## HfY₄C₅ in I4/m
GAM results
DOS within ~0.4 eV of EF: 0.683 states/eV per atom

## Ag3AsS4 in Pmn21, Br substituting for S (site 1 of 3), 1 in 16
GAM results
remark: doubtful: it includes the strain energy of another functional's geometry
substitution energy: -0.2 eV

## In₃Pt₂Y₂ in C2/m, (001) face, 20.3 Å film
r2SCAN meta-GGA results
mean nearest-neighbor separation: 2.829 Å
distance between the top and bottom atomic planes of the slab: 19.67 Å
shortest interatomic distance: 2.739 Å

## CuCa₂S₃ in C2/m
HSE06 hybrid DFT results
DOS within ~0.4 eV of EF: 0.098 states/eV per atom